| Formula | Space group | System | Theory | Remark | Result | experiment |
|---|---|---|---|---|---|---|
| titanium tantalum tin carbide Ti4Ta2Sn3C4 | No. 160 | (0001) face | RPBE | - | RPBE-calculated adsorption energy E_ads for CO -0.02 eV | - |
| MgPtGa2 | Cmcm | - | DFT-r2SCAN | - | cell volume per atom 17.0 Å³/atom | - |
| ordered AlAs0.25P0.75 | No. 186 | - | DFT-HSE06 | - | computed bandgap energy 2.45 eV | - |
| MnSi2(P2O7)3 | No. 14 | - | r²SCAN+U | - | G-modulus 84 GPa; E-modulus 186 GPa | - |
| Zr(CO3)(OH)2 | No. 4 | - | DFT-r2SCAN | - | volumetric mass density 4.02 g/cm3; energy relative to competing phases 57 meV per atom; atomization energy per atom 5.57 eV/atom | - |
| HfZr3TiTcSe12 | No. 1 | - | r²SCAN+rVV10 | - | formation energy -1.30 eV/atom | - |
| Zr5Ir3C | P63/mcm | - | DFT-r2SCAN | - | total magnetic moment per atom 0.00 μB/atom | - |
| nickel copper germanide NiCu4Ge | No. 129 | (102) face | DFT-r2SCAN | - | γ_surf 1.56 J m⁻² | - |
| CuMgTeSe3O10 | No. 2 | - | r²SCAN+U+rVV10 | - | energy cost of exfoliation per unit area (ΔE_exf) 28.9 meV Å⁻²; E_exf (no vdW term) 12.6 meV Å⁻² | - |
| calcium nickel silicide Ca2NiSi3 | No. 20 | - | DFT-r2SCAN | - | cell volume per atom 19.4 Å³/atom | - |
| LiMgAl3TiSi2O12 | No. 4 | - | DFT-r2SCAN | - | volumetric mass density 3.18 g/cm3; energy relative to competing phases 42 meV per atom; atomization energy per atom 6.22 eV/atom | - |
| silver gold vanadium fluoride Ag12AuV11F72 | No. 10 | - | DFT-r2SCAN | - | total magnetic moment per atom 0.00 μB/atom | - |
| rutile-type tantalum dioxide | - | - | DFT-r2SCAN | - | volumetric mass density 10.06 g/cm3; energy relative to competing phases 84 meV per atom; atomization energy per atom 7.35 eV/atom; electronic density of states at the Fermi level N(E_F) 0.37 per eV per atom | density 10 g/cm³ (tetragonal, 298 K) |
| dysprosium lutetium copper oxide DyLuCu2O4 | No. 164 | - | DFT-HSE06 | 4f levels left out | computed bandgap energy 3.93 eV | - |
| Ga2Si2O7 | No. 12 | - | evGW0 from r²SCAN | - | smallest direct gap from eigenvalue self-consistent GW0 7.16 eV | - |
| AgZn3AlTeS4 | No. 1 | - | DFT-r2SCAN | - | total magnetic moment per atom 0.00 μB/atom | - |
| cesium lead tin oxide Cs8Pb7SnO12 | No. 1 | - | DFT-HSE06 | - | computed bandgap energy 2.95 eV | - |
| cobalt aluminum silicide Co2AlSi3 | No. 224 | - | DFT-r2SCAN | - | formation energy -0.38 eV/atom | - |
| InGaSb2 | Pna21 | - | the study of doping limits (r²SCAN, against HSE06's band edges) | - | E_pin(p-type) − E_VBM -0.80 eV; n-type Fermi-level pinning position below the conduction band edge -0.53 eV | - |
| Ni2Pt intermetallic | No. 38 | (001) face, slab: large | DFT-r2SCAN | - | r²SCAN adsorption energy of H2O -0.40 eV | - |
| potassium sodium arsenide KNaAs3 | No. 70 | - | DFT-r2SCAN | - | cell volume per atom 27.9 Å³/atom | - |
| ScZr3C2NHF | No. 160 | - | DFT-r2SCAN | - | formation energy -1.63 eV/atom | - |
| Sc2ZrC2Bi2 | No. 166 | - | r²SCAN+D4 | - | formation energy -0.66 eV/atom | - |
| chromium germanium carbide | No. 63 | - | DFT-r2SCAN | - | maximum magnetic moment on an individual atom 2.67 Bohr magnetons; μ_0M 0.00 T; absolute DOS spin polarization at E_F 0.00 %; magnetic energy difference ΔE = E_other − E_FM (lowest-energy other order) -77 meV per magnetic atom | - |